DFT results

r²SCAN predicts that a suspended (110)-oriented film, 4.05 nm in thickness, of copper (Fm-3m, no. 225) (number of atomic layers: 32, T: 300 K, transport axis: [1-10]) (remark: not checked against measurements) has a ballistic conductance per unit width G/W of 59.5 G₀/nm, a conductance per unit cross-section in the ballistic limit of 1.14 ×10¹⁵ S/m², a (G_bal/A)/(G_bal/A)_bulk of 0.970 and a CRTA conductivity divided by the bulk value at identical τ of 0.928.

r2SCAN+rVV10 gives a restructured bare (0001)-oriented beta-Si3N4 surface after exchanging 0.7 × 10¹⁴ N atoms/cm² for 3 F apiece (surface unit cell of 1.50 nm²) (remark: a rebuilt layer, which a real surface needn't reach) an average Bader charge, before surface modification, on surface Si atoms that receive 1 added F of 3.07 e, a post-modification mean Bader charge of surface Si bound to 1 added F of 3.25 e, a mean interatomic distance, prior to modification, along the Si–N back bonds that stay intact, for surface Si binding 1 added F of 1.767 Å and an average backbond length to N after the modification for surface Si bound to 1 of the added F (intact backbonds only) of 1.730 Å.

harmonic transition-state theory on rev-vdW-DF2 gives dissociation of adsorbed SiH2SiH2 into 2 adsorbed SiH2 on the Si-terminated NbSi2(10-12) surface (remark: this method missed its lab check on barriers; an adsorbate has partly split) a log10 of the forward rate constant in s⁻¹ at 200 °C of 9.1, a log10 of the forward rate constant in s⁻¹ at 300 °C of 9.7 and a log10 of the forward rate constant in s⁻¹ at 400 °C of 10.1.

HSE06-D3(BJ)//r2SCAN+rVV10 predicts that bis(ethylbenzene)molybdenum adsorbed on a full inhibitor layer of aniline (bound by aniline + OH* → C6H6N* + H2O; 4.5 per nm²), less one molecule per cell, on a-Al2O3 slab with 7.2 surface OH per nm² (1.11 nm² surface unit cell) (remark: not checked against measurements; one patch of a glass that a learned potential made; the slab has a lower form) has an adsorption energy of the intact molecule, negative when bound of -0.97 eV.

r2SCAN ΔSCF on r2SCAN+rVV10 geometries predicts that an O atom (in C7H12HfNO; bonded to H and Hf; accepting an H bond from O, donating an H bond to O) of the adsorbed product of the step O-Hf(C5H5)(NMe2)2* + H2O → O-Hf(C5H5)(NMe2)(OH)* + HNMe2 (earlier: HfCp(NMe2)3 binds at O-H and loses NMe2 as HNMe2) on (101) face of alpha-cristobalite SiO2 carrying 4.9 hydroxyls per square nanometre as single silanols (adsorbed at a surface density of 0.61 × 10¹⁴ per cm²) (remark: its lab check passed, but had no case like this; the product may have lower forms) has an O 1s core ionization energy (relative to the vacuum level of the surface with no adsorbate, calibrated using one experimental peak) of 537.29 eV, an O 1s CLS relative to the substrate component of -0.68 eV, an initial-state component of the O 1s binding energy shift with respect to the substrate line of -0.32 eV and an O 1s core-level shift from the substrate line (final-state part only) of -0.36 eV.

HSE06 ΔSCF on r2SCAN geometries predicts that a Zn atom (with a share of the trapped electrons; neighbours O at 1.98, 2.04 and 2.06 Å; nearest metal In at 2.61 Å; 3.67 Å from the defect) at an O vacancy holding one H (charge -1; as H on metal; the missing O was bonded to 3 In and 1 Zn; nearest metals In at 2.2 Å, In at 2.2 Å, Zn at 2.3 Å, In at 2.3 Å and Ga at 3.2 Å) in amorphous indium gallium zinc oxide with an atomic ratio of In:Ga:Zn = 4:2:3 (remark: not checked against measurements; a learned potential made the glass; it may ionize in a larger cell; metals trap two of the electrons, and in HSE06 such forms are almost never as stable as charge +1; without the cell's charged background, about 0.2 eV higher per unit of positive charge) has a XPS chemical shift ΔEb of the Zn 2p level relative to its mean in the defect-free film of -0.27 eV.

RPBE ΔSCF on r2SCAN+rVV10 geometries gives a C atom (in CH3; bonded to 3 H, and to Al and 2 Ni of the surface) of reacted ZnMe2 (split into CH3Zn (on Al and Ni) and CH3 (on Al and Ni)) on bare NiAl(110) (coverage 1.08 per nm²) (remark: not checked against measurements; other products may be lower) a core-level C 1s binding-energy shift (relative to C bonded to 3 H and Zn in gaseous ZnMe2, after adding the adsorbate-free surface's work function) of -0.84 eV.

rev-vdW-DF2 gives Si2H6 adsorbed on Mo(110) precovered with 8.9 Cl per nm² (1.12 nm² cell) (remark: a rough estimate, and no saddle) a penetration barrier through the adlayer, relative to the gas-phase molecule of 0.44 eV.